Calculated properties

ordered Sr0.5Ca0.5N6 in F222, no. 22 | PBEsol (remark: doubtful) | hole effective mass (harmonic mean over directions): 3.471 m₀
LaYCu2 intermetallic in P4/mmm, no. 123 | PET-OMat-S (machine-learned potential) | frequency of the lowest Γ-point optical mode (negative values denote imaginary frequencies): 63.33 cm⁻¹
ZrTaHf2 intermetallic in Fm-3m, no. 225 | PBEsol (remark: without LO-TO splitting) | top zone-centre optical mode: 152 cm⁻¹
Cu1 In1 O3 S1 Sr2 in P4/nmm, no. 129, (001)-plane biaxial strain: +1.6%, cell clamped out of plane | r2SCAN+D3(BJ)-ATM | strain energy E_s: 6.279 meV atom⁻¹ | ⟨σ_∥⟩ (tension positive): 3.763 GPa